Calculated properties

According to hybrid DFT (HSE06), Mg2Al6N (Fm-3m) (on the lattice of Mg2Sc6N) has a ν$_{H}$ of 0.412, a longitudinal wave velocity of the polycrystalline aggregate of 2.039 km/s, a S-wave velocity of the polycrystalline material of 0.788 km/s and an elastic-constant Debye temperature T$_{D}$ of 96.11 K. At the DFT (r2SCAN) level, hcp Cu (P63/mmc) (+4.5% biaxial strain in the (0001) plane, other dimensions held) shows a minimum optical phonon frequency ω$_{min}$ at the Γ point (imaginary modes negative) of 110.7 cm⁻¹. At the DFT (r2SCAN) level, Ba$_{6}$NiZn (P-31c) shows a formation energy per atom of 0.01 eV atom⁻¹. At the MACE-MPA-0 (machine-learned potential) level, Sc$_{3}$Ni$_{2}$Cu (P-3m1) shows a volume of 16.5 Å3/atom. According to MACE-MPA-0 (machine-learned potential), Ti$_{4}$ZrFe$_{5}$ (P4/mmm) has an elastic constant C$_{44}$ of 59.81 GPa, a ν$_{H}$ of 0.304, a longitudinal wave velocity of the polycrystalline aggregate of 6.321 km/s, a S-wave velocity of the polycrystalline material of 3.356 km/s and an elastic-constant Debye temperature T$_{D}$ of 468.8 K. At the DFT (r2SCAN) level, Ba$_{2}$CoZnO$_{2}$S$_{2}$ (P3m1) (+3.6% biaxial strain parallel to (0001)) shows a net magnetic moment μ of 0.38 μB per atom. According to DFT (LDA), NbVBr6 (Fm-3m) has a net magnetic moment μ of 0.27 μB per atom. At the MACE-MPA-0 (machine-learned potential) level, Y2Pt6Al (C2/m) shows a volume of 18.4 Å3/atom. According to PET-MAD-S 1.6 (machine-learned potential), Sn3Pb3C4Ge2 (Pmm2) (-2% uniaxial strain along [100]) has a volume of 21.1 Å3/atom. At the DFT (r2SCAN) level, Rb$_{2}$VSeCl$_{5}$ (I4mm) (cell parameters taken from Rb$_{2}$NbSeCl$_{5}$) shows a median optical transition energy of 3.975 eV. At the DFT-PBEsol level, HfMo$_{4}$N$_{4}$ (I4/m) shows a density of states within about 0.2 eV of the Fermi energy of 0.461 states/eV per atom. At the DFT-PBEsol level, a 2D sheet of Ge$_{2}$SSe$_{3}$ shows a density of states within about 0.2 eV of the Fermi energy of 0.263 states/eV per atom.